## CaSbO3 (space group R-3)
GGA-PBEsol results
optical transition energy (median): 5.692 eV

## Hf1 Pt1 Se8 Sn2 (space group P3m1)
HSE results
calculated min. direct gap: 1.642 eV

## In4Ga2P5As (space group P3m1), +4.5% uniaxial strain along [1-100], other dimensions held
GW (G0W0 from HSE06) results
calculated min. direct gap: 0.791 eV

## Co3 Ni3 Pt2 (space group Pmmm)
PBEsol+DMFT results
calculated energy gap: 0.00 eV